Calculated properties

## SrCuO2 (space group #63)
r²SCAN+U results
Λ_50 (r2SCAN+U phonon BTE, 300 K): 30.8 nm
four-phonon contribution to the total scattering rate of heat-carrying phonons at 300 K (BTE, r2SCAN+U): 5.2 %